First-principles data

Calculations on the reaction O(surface) + 2 HCl(g) → 2 Cl(surface) + H2O(g) on initially bare amorphous Al2O3, after replacing 7.2 O per nm² by 2 Cl each (1.11 nm² cell) with rev-vdW-DF2//r2SCAN+rVV10 (remark: not checked against measurements; a rebuilt layer, which a real surface needn't reach; one patch of a glass that a learned potential made) yield a cumulative average reaction energy up to this coverage, starting from zero of -0.59 eV and an avg. reaction energy, initial coverage 5.4 nm⁻², final coverage as stated of 0.00 eV.
With PBEsol + transition-state theory with r2SCAN vibrations, we obtain for the Ca vacancy defect on the CrB-type CaSi(001) surface terminated by both Ca and Si atoms (without surface reconstruction) (remark: the same calculation in r2SCAN missed its lab check on pure metals' adatoms; its lowest form is Si vacancy plus Si on Ca's site; may not be converged with the cell's size; this ideal face wouldn't be stable in equilibrium) a decimal logarithm of the thickness-weighted surface mass diffusivity δD in cm³/s at 100 °C, [100] direction, in the stoichiometric crystal of -43.7, a decimal logarithm of the thickness-weighted surface mass diffusivity δD in cm³/s at 300 °C, [100] direction, in the stoichiometric crystal of -31.7 and a decimal logarithm of the thickness-weighted surface mass diffusivity δD in cm³/s at 400 °C, [100] direction, in the stoichiometric crystal of -28.3.
Calculations on an O atom (bonded to 2 Si at 1.62 to 1.64 Å with an angle of 132°; 5.3 Å from the defect's centre; 1.6 Å into the amorphous SiO2 from the interface) at a regular Si-Si bond with added F (charge 0; spin moment 1 μB; 0.5 Å into the Si from the interface) in a stack of atomistic model 3 of SiO₂ on the (001) surface of silicon with HSE (remark: one small model of the interface; the passivant doesn't stay bonded at the defect; the named bond stays whole, and another breaks) yield a ground-state IAO charge of O of -0.90 e.
Calculations on the reaction O-SiMe3* + Si2Cl6 → O-Si(SiCl3)Cl2* + SiMe3Cl (inhibitor's displacement; following O-H* + SiMe3(NMe2) → O-SiMe3* + HNMe2; the grafted Si is bonded to one O of the surface; SiCl3 = trichlorosilyl) on silanol-terminated SiO₂(101) in the α-cristobalite structure, αOH = 4.9 OH/nm² (single silanols only) (surface supercell of 1.63 nm²) with ωB97M-V//r2SCAN+rVV10 (remark: not checked against measurements) yield a reactant adsorption energy (negative if bound) of -0.71 eV, an E_rxn (separated products vs. separated reactants) of -0.34 eV, a reaction energy ΔE, separated reactants → adsorbed products (before desorption) of -0.87 eV and a ΔE_des of the gaseous product of 0.53 eV.